Computed values

[scalar-relativistic PBE0] single gas-phase pair of neutral Na and Hf atoms, lowest-energy state found, with respect to the isolated atoms (remark: not checked against measurements; lacks spin-orbit coupling, which matters here): interaction energy (1.5 Å apart) = 13.22 eV, interaction energy (1.6 Å apart) = 9.212 eV, interaction energy (1.8 Å apart) = 4.726 eV, interaction energy (2 Å apart) = 2.533 eV, interaction energy (2.2 Å apart) = 1.333 eV, interaction energy (2.4 Å apart) = 0.653 eV
[HISS] GaP, Ru_Ga, spin state with total moment 0 μB for defect charge +1 and 1 μB for defect charge 0 (remark: from an extrapolated curve; such barriers missed their lab check, and real ones can be far lower): classical capture barrier from the configuration-coordinate curves (electron capture at charge +1) = 2.01 eV
[ωB97M-V//ωB97X-D3(BJ)] oxidative addition Ni(PF3)3(g) + HI(g) → NiHI(PF3)3(g) (remark: this method missed its lab check on activation energies): transition-state enthalpy at 298 K (relative to the separated reactants, singlet path, step 2 of 2) = -54.8 kJ/mol
[HSE06] 4H-SiC (P63mc), interstitial F next to interstitial O, in its lowest form at each charge (remark: not checked against measurements): change in formation energy at a hydrostatic volume change of -1.5% (charge +1, Fermi level at the valence band top) = 363 meV, change in formation energy at a hydrostatic volume change of +1.5% (charge +1, Fermi level at the valence band top) = -350 meV, change in formation energy at -2% biaxial strain in the (001) plane (charge +1, Fermi level at the valence band top) = 931 meV, change in formation energy at +2% biaxial strain in the (001) plane (charge +1, Fermi level at the valence band top) = -699 meV, change in formation energy at -1% strain under uniaxial stress along [100] in the most favourable orientation (charge +1, Fermi level at the valence band top) = 173 meV, change in formation energy at +1% strain under uniaxial stress along [100] in the most favourable orientation (charge +1, Fermi level at the valence band top) = -153 meV
[HSE06-D3(BJ)//r2SCAN+rVV10] amorphous SiO2 with 4.1 OH per 100 Å² of surface, bis(ethylcyclopentadienyl)ruthenium adsorbed on a full inhibitor layer of methanesulfonic acid (bound by MeSO3H + OH* → CH3SO3* + H2O; 3.4 per nm²), 1.45 nm² surface unit cell (remark: not checked against measurements; one patch of a glass that a learned potential made; the slab has a lower form): molecular adsorption energy (negative if bound) = -0.84 eV
[RPBE ΔSCF on r2SCAN+rVV10 geometries] clean Rh(111) surface, C atom (in CH3Cl2Si; bonded to 3 H and Si) of reacted SiMeCl3 (split into CH3Cl2Si (on Rh) and Cl (on Rh)), at a coverage of 1.01/nm² (remark: its lab check passed, but had no case like this; other products may be lower): core-level C 1s binding energy (from the Fermi level, calibrated to one measured line) = 284.08 eV
[scalar-relativistic r2SCAN] single gas-phase pair of neutral Ba and Ir atoms, lowest-energy electronic state found: highest occupied orbital energy (1.5 Å apart) = -2.96 eV, highest occupied orbital energy (1.6 Å apart) = -3.06 eV, highest occupied orbital energy (1.8 Å apart) = -3.32 eV, highest occupied orbital energy (2 Å apart) = -3.65 eV, highest occupied orbital energy (2.2 Å apart) = -3.30 eV
[HSE06 on r2SCAN+rVV10 geometries] ZrO2:La,Ga (P21/c monoclinic), La on 3.12% and Ga on 3.12% of cation sites, compensating vacancies on 1.56% of O sites, zero stress, one Zr30LaGaO63 special quasirandom structure (SQS) (remark: not checked against measurements): highest filled level relative to the polar Pca21 phase's (aligned at the anions) = 0.04 eV, lowest empty level relative to the polar Pca21 phase's (aligned at the anions) = -0.10 eV
[r2SCAN+rVV10] Sr-doped polar orthorhombic Hf0.75Zr0.25O2 (Pca2₁) with Sr on 6.25% of cation sites and charge-compensating vacancies on 3.12% of O sites, zero stress, one Hf23Zr7Sr2O62 special quasirandom structure (SQS) (remark: not checked against measurements): mean optical permittivity = 4.69
[CCSD(T)//ωB97X-D3(BJ)] the gas-phase dissociative ionization e⁻ + SnH2(PMe3) → SnH2 + PMe3⁺ + 2 e⁻ (remark: not checked against measurements): thermochemical threshold energy at 0 K = 9.00 eV
[r2SCAN+rVV10] one Ti atom on free-standing graphene with a single C vacancy whose 3 rim atoms are replaced by N, at the transition state for passing through: deformation energy of the sheet = 2.72 eV
[r2SCAN+rVV10] CH4 adsorbed on a free monolayer of MoS2, with one top S in 16 missing, coverage 0.72 per nm², intact: deformation energy of the surface = 0.00 eV, deformation energy of the adsorbate = 0.00 eV, interaction energy of the deformed adsorbate and surface = -0.17 eV, nonlocal dispersion term of the adsorption energy = -0.12 eV, zero-point energy change on adsorption = 0.01 eV, highest harmonic wavenumber of the adsorbate = 3144 cm-1
[r2SCAN] amorphous InGaO_x (In/Ga = 3/1), O atom (neighbours Ga at 2.06 Å (which has 4 O), In at 2.09 Å (4 O), In at 2.20 Å (6 O), In at 2.63 Å (6 O); 2.82 Å from the defect) at an O vacancy (charge +1; the missing O was bonded to 3 In and 1 Ga; nearest metals Ga at 1.7 Å, In at 1.9 Å, In at 2.4 Å, In at 3.2 Å and Ga at 3.4 Å) (remark: not checked against measurements; a learned potential made the glass; it may ionize in a larger cell; this form is never the stable one in HSE06): isotropic ¹⁷O hyperfine coupling = -125 MHz, principal ¹⁷O hyperfine value (smallest in size) = -112 MHz, principal ¹⁷O hyperfine value (middle in size) = -113 MHz, principal ¹⁷O hyperfine value (largest in size) = -150 MHz
[PBE0-D3(BJ)//ωB97X-D3(BJ)] the gas-phase dissociative ionization e⁻ + CH2FCHF → CH2F⁺ + CHF + 2 e⁻, parent molecule: 1,2-difluoroethyl radical (remark: not checked against measurements): thermochemical threshold energy at 0 K = 13.17 eV
[one-shot HSE06 on r2SCAN+rVV10 orbitals and geometries] freestanding (101)-oriented tetragonal HfO2 (P42/nmc) thin film with a thickness of 5 cation layers, -3% biaxially strained bare slab, indexed to a 3.6 × 3.6 × 5.2 Å cell (remark: this method missed its lab check; the k-mesh can miss a band edge): ionisation energy (from the bulk band edge, mean of both faces) = 8.65 eV
[ωB97M-V//r2SCAN+rVV10] amorphous MoO3 surface bearing 4.1 OH groups per square nanometer, a model of the native oxide on Mo metal, reaction O-H* + MoO2Cl2 → O-MoO2Cl* + HCl at a full inhibitor layer of (dimethylamino)trimethylsilane (bound by SiMe3(NMe2) + H* → SiC3H9* + C2H7N; 2.7 per nm²), less one molecule per cell,, 1.46 nm² surface unit cell (remark: not checked against measurements; a structure isn't fully relaxed; one patch of a glass that a learned potential made): reaction energy (from the separated reactants to the separated products) = 0.23 eV
[HSE06] ZrO2, tetragonal, S.G. P42/nmc, cation sites 6.25% Al and 3.12% W, zero stress, one Zr29Al2WO64 special quasirandom structure (SQS) (remark: not checked against measurements; the tetragonal cell is distorted, and is tetragonal only on average): mean optical permittivity = 4.60
[scalar-relativistic Hartree-Fock] an isolated pair of neutral H and Xe atoms, lowest electronic state found, head-on collision, by centre-of-mass energy (remark: not checked against measurements): distance of closest approach (at 1 eV) = 2.021 Å, distance of closest approach (at 3 eV) = 1.556 Å, distance of closest approach (at 10 eV) = 1.137 Å, distance of closest approach (at 30 eV) = 0.845 Å, distance of closest approach (at 100 eV) = 0.570 Å, distance of closest approach (at 300 eV) = 0.3688 Å
[HSE06 (partly with r2SCAN force constants) + T-matrix and Boltzmann transport] AlSb, Ni_i, uncharged defects, concentration 1×10^20 cm^-3 (remark: the same calculation in r2SCAN missed its lab check): lattice thermal conductivity at 200 K = 42.7 W/(m K), lattice thermal conductivity at 400 K = 24.8 W/(m K), lattice thermal conductivity at 600 K = 17.6 W/(m K)
[RPBE//r2SCAN+rVV10] RuAl(110) with 1.0 Br per nm² on its terrace, etch step *AlBr + *Br → AlBr2(g) (the Al is an adatom, and takes Br from the terrace), 1.00 nm² cell (remark: not checked against measurements; a higher saddle may lie on the way; its electronic state is in doubt; r2SCAN+rVV10's magnetism here may be an artefact): activation barrier = 0.47 eV, reverse barrier (from the adsorbed products) = 0.15 eV
[HSE06] N_O in amorphous In-Ga-Zn-O (In:Ga:Zn = 3:1:2), O site, d(In–O) = 2.07, 2.13, 2.15 Å in the defect-free cell (remark: a learned potential made the glass; not checked against measurements, and a related check on crystals missed; the RPA puts such levels lower in energy; one site in one model; includes a lasting rearrangement of the glass): transition level below conduction band (+1/-1) = 0.09 eV
[LAK with a full core hole on r2SCAN geometries] InGaZnO4 (amorphous, low density, 5.24 g/cm³), mean spectrum of 8 random O atoms, defect-free, melt-quenched sample 1, broadened by 1 eV, energy scale aligned to the experimental peak of ZnO (remark: such values missed their lab check; a learned potential made the glass): onset of the O K-edge absorption (where the cross-section reaches 0.25 Mb) = 531.68 eV, centroid of the O K-edge absorption (over 528 to 548 eV) = 538.52 eV, peak energy of the O K-edge absorption (1st of 2 peaks) = 534.1 eV, peak energy of the O K-edge absorption (2nd of 2 peaks) = 539.2 eV
[RPBE on rev-vdW-DF2 geometries] single Sc atom on suspended single-layer 1H-NbS2 with one V_S in the top face (remark: the same calculation in r2SCAN+rVV10 missed its lab check): energy relative to the free atom (at the transition state for passing through) = -3.04 eV, energy relative to an adatom on the pristine sheet (at the transition state for passing through) = 3.12 eV
[PW6B95-D3(BJ)//ωB97X-D3(BJ)] gas-phase reaction Si(CH3)2(N(CH3)2)2 + cyclo[OSiH2OSiH2OSiH2] → Si(CH3)2(N(CH3)2)(OSiH2OSiH2OSiH2N(CH3)2), second reactant: a molecular model of a siloxane ring of three Si; surface modeled: silica (remark: not checked against measurements): reaction enthalpy at 298 K = -58.6 kJ/mol
[r2SCAN+rVV10//rev-vdW-DF2] surface reaction Ti(CH3CH(CH2)CH3)Br3(ads) → TiBr3(ads) + CH3CH(CH2)CH3(ads) on Al-terminated Al3Ti(110) (remark: this method puts whole depositions too far uphill; may include the slab's own magnetism; the program warned about an electronic state): reaction energy (each species adsorbed separately) = 0.08 eV
[HSE06] Si, Fe_i–H_i center, charge +1, spin 1, about Cs symmetry, nucleus: Fe with 9 Si at 2.30 to 2.83 Å, part of the defect and with the most spin (remark: transition-metal guests' couplings missed their lab check; the orbital term is left out, and may be large): principal ⁵⁷Fe hyperfine value (smallest in size) = -15.4 MHz, principal ⁵⁷Fe hyperfine value (middle in size) = -17.2 MHz, principal ⁵⁷Fe hyperfine value (largest in size) = -24.7 MHz, core-polarization part of the isotropic ⁵⁷Fe hyperfine coupling = -39.0 MHz
[LC-ωPBE-D3(BJ)/SMD//B3LYP-D4] aqueous-phase scission of the silicon–tin bond in Si(OH)3-SnH3 (a molecular model for SiGeSn) by the OH⁻ ion, with 3 extra explicit water molecules and 1 M etchant, via an associative route (remark: this method missed its lab check): Gibbs energy of the reactant complex relative to the separated reactants (25 °C) = -9.3 kJ/mol, Gibbs energy of the first transition state relative to the separated reactants (Si-O forms and H transfer, 25 °C) = 42.7 kJ/mol, Gibbs energy of the first intermediate relative to the separated reactants (adduct, 25 °C) = 16.3 kJ/mol, Gibbs energy of the second transition state relative to the separated reactants (Si-Sn breaks, 25 °C) = 43.5 kJ/mol, Gibbs energy of the second intermediate relative to the separated reactants (with the bond broken and a new group on the center, 25 °C) = -55.3 kJ/mol, Gibbs energy of the third transition state relative to the separated reactants (H transfer, 25 °C) = -21.3 kJ/mol
[rev-vdW-DF2] Ru(cyclo[CCHCHCHCH]) adsorbed on Ru(0001) precovered with 3.9 CN per nm², 1.02 nm² cell (remark: this method missed its lab check on clean surfaces): formation energy (against Ru(s), CH4(g) and H2(g)) = 5.24 eV
[RPBE//r2SCAN+rVV10] hydroxyl-terminated β-Ga2O3(010), 5.8 terminal OH and 5.8 bridging OH per nm², reaction O-GaMe2* + O → O-GaMe(CH2)* + OH (hydrogen abstraction by a radical; following O-H* + GaMe3 → O-GaMe2* + CH4; the grafted Ga is bonded to one O and one OH of the surface), surface cell area 1.37 nm² (remark: not checked against measurements): adsorption energy before reaction (negative if bound) = -0.31 eV, reaction energy (from the separated reactants to the separated products) = -0.32 eV
[r2SCAN] TlCu2Se2 (I4/mmm), structure optimized with r2SCAN: mean Fermi velocity = 4.27 ×10⁵ m/s
[r2SCAN] P in place of Al at the RuAl(110) / 3C-SiC(111) (Si-terminated) coincidence interface, optimal segregation site, A = 1.64 nm² per solute, coincidence lattice of 13:20 surface meshes, azimuthal rotation 16.1°, SiC strained by 0.8% and -1.3% (remark: an idealized interface, with no sites tried inside the SiC; the host has moments that may be an artifact): shortest P-Ru distance from the solute = 2.37 Å, shortest P-Si distance from the solute = 2.46 Å, shortest P-Al distance from the solute = 2.94 Å, Bader charge of the P solute = -0.63 e, Voronoi volume of the P solute = 13.0 Å³
[RPBE + dilute-defect thermodynamics] NiSi (Pnma), Ni_Si (remark: not checked against measurements): effective (Arrhenius) formation energy at 300 °C (stoichiometric crystal) = 1.56 eV, effective (Arrhenius) formation energy at 300 °C (0.2 at.% excess Ni) = -0.01 eV, effective (Arrhenius) formation energy at 300 °C (0.2 at.% excess Si) = 3.77 eV